DFT results

formula	symmetry	theory	enthalpy of formation [eV/atom]
AlPdCaSi2	No. 119	r2SCAN	-0.7